DFT results

Formula & Symmetry & Functional & Result \\
\hline
In$_{10}$NiS$_{10}$ & Pbam & DFT (r2SCAN) & Ni 3d electron count per atom (filled states) 8.9; band center ε_3d − E$_{VBM}$ of occupied Ni states -1.47 eV; In 5s electron count per atom (filled states) 1.1; band center ε_5s − E$_{VBM}$ of occupied In states -4.74 eV; In 5p electron count per atom (filled states) 1.5; S 3p electron count per atom (filled states) 4.6 \\
orthorhombic perovskite RhSrO$_{3}$ & - & DFT (r2SCAN) & Rh 4d electron count per atom (filled states) 7.0; band center ε_4d − E$_{F}$ of occupied Rh states -3.51 eV; O 2p electron count per atom (filled states) 5.0; band center ε_2p − E$_{F}$ of occupied O states -3.38 eV \\
GaNi$_{6}$Ge & Fm-3m & DFT (r2SCAN) & Ge 4s electron count per atom (filled states) 1.5; band center ε_4s − E$_{F}$ of occupied Ge states -9.73 eV; Ge 4p electron count per atom (filled states) 3.0; band center ε_4p − E$_{F}$ of occupied Ge states -4.97 eV \\
PtCrV$_{2}$N & P4/mmm & DFT (r2SCAN) & N 2p electron count per atom (filled states) 4.2; band center ε_2p − E$_{F}$ of occupied N states -6.11 eV \\